1. (100)-oriented orthorhombic ordered SnS0.5Se0.5 surface (No. 31), 4.1 Å thick: PBEsol E_vac − E_VBM 4.9 eV